rutile tin(IV) oxide (P42/mnm, No. 136), titanium-for-tin substitution (Ti_Sn), charge +1, spin 1/2, about C2v symmetry, nucleus: Sn with 6 O at 2.05 to 2.09 Å, 4.83 Å from the atom with the most spin, mean of 4 alike by DD-PBE0 on HSE06 geometries => spin-up minus spin-down electron count in the atom's Voronoi cell 0.000 electrons
diamond cubic Si (Fd-3m), Co on Si's site, charge -1, spin 1, about Cs symmetry, nucleus: Si with 1 Co at 2.31 Å and 3 Si at 2.33 to 2.38 Å, 2.31 Å from the atom with the most spin, mean of 2 alike by PBEsol on HSE06 geometries => spin-up minus spin-down electron count in the atom's Voronoi cell 0.093 electrons